Simulation summary

Si, As–C defect pair (As_{Si}–Cᵢ), charge 0, spin 1/2, about Cs symmetry, nucleus: Si with 4 Si at 2.32 to 2.36 Å, 3.32 Å from the atom with the most spin, mean of 2 alike by PBEsol on HSE06 geometries (remark: sensitive to the k-mesh) → net spin within the atom's Voronoi cell 0.033 electrons
m-ZrO₂, O-site Cl (Cl_{O}), charge 0, spin 1/2, on the O site with 3 Zr at a mean 2.09 Å, about C1 symmetry, nucleus: Zr with 7 O at 2.06 to 2.30 Å, 5.58 Å from the atom with the most spin by r²SCAN on HSE06 geometries → net spin within the atom's Voronoi cell 0.006 electrons
zinc-blende SiGe, B–vacancy defect pair (B_{Si}–v_{Si}), an ordered alloy, charge -1, spin 1, about Cs symmetry, nucleus: Si with 4 Ge at 2.40 to 2.41 Å, 6.19 Å from the atom with the most spin, mean of 2 alike by r²SCAN on HSE06 geometries → net spin within the atom's Voronoi cell 0.018 electrons
alpha-Al₂O₃ in R3̄c, No. 167, Al interstitial (Alᵢ), charge -2, spin 1/2, about C3 symmetry, nucleus: O with 3 Al at 1.75 to 1.80 Å, 2.96 Å from the atom with the most spin, mean of 3 alike by r²SCAN on HSE06 geometries (remark: the state is in doubt) → net spin within the atom's Voronoi cell 0.049 electrons
α-quartz SiO₂ in P3₂21, No. 154, P–P defect pair (P_{Si}–P_{Si}), charge +1, spin 1/2, about C1 symmetry, nucleus: P with 4 O at 1.50 to 1.55 Å, part of the defect, 3.19 Å from the atom with the most spin by r²SCAN on HSE06 geometries (remark: this charge is never the stable one) → net spin within the atom's Voronoi cell 0.013 electrons
c-In₂O₃, In-site Ni (Ni_{In}), charge -1, spin 1, on the In site with 6 O at a mean 2.18 Å, about S6 symmetry, nucleus: Ni with 6 O at 2.15 Å, part of the defect and with the most spin by PBEsol on HSE06 geometries → net spin within the atom's Voronoi cell 1.637 electrons
4H-SiC in P63mc, N on C's site next to a vacancy of C, 4H polytype, charge 0, spin 1/2, on the hexagonal site of C and the quasi-cubic site of C, about Cs symmetry, nucleus: Si with 2 C at 2.01 Å and 3 Si at 2.37 to 2.63 Å, 2.63 Å from the atom with the most spin by PBEsol on HSE06 geometries → net spin within the atom's Voronoi cell 0.119 electrons
hexagonal La₂O₃ in P3̄m1, No. 164, O interstitial (Oᵢ), charge -1, spin 1/2, about C2h symmetry, nucleus: La with 7 O at 2.27 to 2.80 Å, 4.89 Å from the atom with the most spin, mean of 4 alike by DD-PBE0 on HSE06 geometries (remark: this charge is never the stable one) → net spin within the atom's Voronoi cell 0.000 electrons